DFT results

monoclinic ordered Cd₀.₆Zn₀.₄Se₀.₆Te₀.₂S₀.₂ (Cm) was studied in PBEsol+D3(BJ) (remark: doubtful: it includes the strain energy of another functional's geometry), where its E_mix (ref. Cd₃Zn₂Se₃Te₂ and Cd₃Zn₂Se₃S₂, both Cm) equals 7.224 meV/atom.